Within ωB97M-V/C-PCM//B3LYP-D4, the aqueous oxidation of the Si-Si bond of SiHF2-SiH3 (a cluster model of silicon) by H2O2 with HF (3 further explicit waters, etchant at 1 mol/L, its parts already together, multistep oxidation) (remark: this method missed its lab check; in ωB97M-V/SMD it lies below a neighboring minimum, so is no barrier from that side) is found to have a G_rel of the Si–O bond-forming, H-transfer transition state TS1 (25 °C, zero at separated reactants) of 44.6 kJ/mol. the aqueous cleavage of the Hf-O bond of Hf(OH)F2-OHf(OH)3 (a cluster model of HfO2) by HF with H3O⁺ (3 further explicit waters, etchant at 1 mol/L, its parts already together, a path on which the metal first binds the new group) was studied in LC-ωPBE-D3(BJ)/SMD//B3LYP-D4 (remark: this method missed its lab check; a structure keeps a stray imaginary mode; includes the metal's uptake of water; the metal may hold too few waters; forms with a further bridge, which can be much lower, were left out), where its free energy of the Hf–F bond-forming transition state TS1 relative to the isolated reactants at 25 °C equals -128.8 kJ/mol.